Simulation summary

Compound	System	Theory	Remark	d(Mo–O) at the transition state for the bond being cleaved [Å]	d_TS(O-H), forming bond [Å]	Magnitude of the imaginary frequency at the transition state in the rigid-slab approximation [cm⁻¹]	Transition-state net Bader charge of the adsorbate [e]	Zero-point vibrational energy correction to the forward reaction barrier [eV]
reaction Mo(acac)3* + H* → Mo(acac)2* + Hacac* on Mo(110) precovered with 9.1 H per nm²	1.75 nm² cell, Hacac: acetylacetone (enol), acac: acetylacetonate	rev-vdW-DF2	the barrier may be too low, as DFT didn't follow the whole path; DFT didn't follow the whole path	2.99	0.99	54	-1.97	0.06